First-principles data

Os3O6Br5Cl [Fmm2], +2% uniaxial strain along [100], other dimensions held | DFT (LDA) | computed E_gap: 0.00 eV